{"compound": "Co2Ag", "space_group": "I4/mmm", "system": "-3.6% (001) biaxial strain", "method": "MACE-MPA-0 (machine-learned potential)", "strain energy E_s [meV/atom]": 10.80, "average in-plane normal stress (+ tensile, − compressive) [GPa]": -4.668}
{"compound": "TiO2(B)", "space_group": "C2/m", "system": "+2.4% axial strain in the [010] direction", "method": "Buckingham (force field)", "strain energy E_s [meV/atom]": 6.037, "uniaxial stress (tension positive) [GPa]": 6.609}
{"compound": "graphite (C)", "space_group": "P63/mmc", "system": "+1% biaxial strain in (0001), no Poisson relaxation", "method": "r2SCAN+rVV10", "strain energy E_s [meV/atom]": 6.290, "average in-plane normal stress (+ tensile, − compressive) [GPa]": 12.40}
{"compound": "WMo5C6", "space_group": "Amm2", "system": "-1.5% axial strain in the [001] direction", "method": "MACE-MPA-0 (machine-learned potential)", "strain energy E_s [meV/atom]": 3.379, "uniaxial stress (tension positive) [GPa]": -7.071}
{"compound": "ferruccite (NaBF4)", "space_group": "Cmcm", "system": "+2% biaxial strain in (001), no Poisson relaxation", "method": "DFT (PBE)", "strain energy E_s [meV/atom]": 0.359, "average in-plane normal stress (+ tensile, − compressive) [GPa]": 0.933}
{"compound": "Zn2Sc3AlO8", "space_group": "R-3m", "system": "+1% (0001) biaxial strain", "method": "rigid-ion Morse (force field)", "strain energy E_s [meV/atom]": 2.268, "average in-plane normal stress (+ tensile, − compressive) [GPa]": 3.169}
{"compound": "RhCu", "space_group": "P-6m2", "system": "+2% (0001) biaxial strain", "method": "CHGNet 0.3.0 (machine-learned potential)", "strain energy E_s [meV/atom]": 8.471, "average in-plane normal stress (+ tensile, − compressive) [GPa]": 5.050}
{"compound": "WMoN2", "space_group": "Pmm2", "system": "+2.25% shear strain between [010] and [100]", "method": "PET-MAD-S 1.6 (machine-learned potential)", "strain energy E_s [meV/atom]": 1.318, "shear component of the stress tensor [GPa]": 1.997}
{"compound": "Al2O3", "space_group": "R3m", "system": "+1.5% (0001) biaxial strain", "method": "revTPSS", "strain energy E_s [meV/atom]": 6.520, "average in-plane normal stress (+ tensile, − compressive) [GPa]": 7.724}
{"compound": "SnGeSi4", "space_group": "Cm", "system": "+2.4% uniaxial deformation along [100], cell otherwise fixed", "method": "r2SCAN meta-GGA", "strain energy E_s [meV/atom]": 7.260, "uniaxial stress (tension positive) [GPa]": 3.938}
{"compound": "In3GaO6", "space_group": "R3", "system": "-0.8% (0001) biaxial strain", "method": "MACE-MPA-0 (machine-learned potential)", "strain energy E_s [meV/atom]": 1.571, "average in-plane normal stress (+ tensile, − compressive) [GPa]": -2.563}
{"compound": "cubic BaZrO3", "space_group": "Pm-3m", "system": "+2% axial strain in the [111] direction", "method": "DFT-LDA", "strain energy E_s [meV/atom]": 4.133, "uniaxial stress (tension positive) [GPa]": 4.589}
{"compound": "SiGe", "space_group": "P-6m2", "system": "-0.5% biaxial strain in the (10-10) plane", "method": "DFT (PBE)", "strain energy E_s [meV/atom]": 0.621, "average in-plane normal stress (+ tensile, − compressive) [GPa]": -0.913}
{"compound": "Ge2SiN4", "space_group": "Imma", "system": "+1.8% shear deformation between [001] and [100]", "method": "DFT (PBEsol)", "strain energy E_s [meV/atom]": 2.446, "shear component of the stress tensor [GPa]": 4.596}
{"compound": "MoCo9", "space_group": "P-6m2", "system": "+1.6% (0001) biaxial strain", "method": "SevenNet-0 (machine-learned potential)", "strain energy E_s [meV/atom]": 7.921, "average in-plane normal stress (+ tensile, − compressive) [GPa]": 6.610}
{"compound": "TaW2Mo2C5", "space_group": "P3m1", "system": "+3% shear strain between [1-100] and [0001]", "method": "MACE-MPA-0 (machine-learned potential)", "strain energy E_s [meV/atom]": 3.721, "shear component of the stress tensor [GPa]": 3.782}